Calculated properties

When a neutral O vacancy (site 2 of 5) in Sn3GeO5 [P21] (36-atom cell, from the pure elements) is calculated with MACE-MPA-0 (machine-learned potential), the defect formation energy is 3.50 eV.
When neutral copper at an interstitial site (Cu_{i}) in Ag2MnGeS4 [I-4] (32-atom simulation cell, with respect to the elemental phases) is calculated with r2SCAN, the defect formation energy is 1.53 eV.